First-principles data

## MgMnCu2S4 in I-42m, no. 121
PET-OMat-S (machine-learned potential) results
elastic constant C44: 19.68 GPa
Poisson's ratio (Voigt–Reuss–Hill average): 0.403
polycrystalline P-wave velocity: 4.883 km s⁻¹
polycrystalline transverse sound velocity: 1.971 km s⁻¹
Debye temperature derived from elastic moduli: 247.8 K

## K3ScH6 in C2/m, no. 12
PBEsol results
electron band mass: 0.85 m_e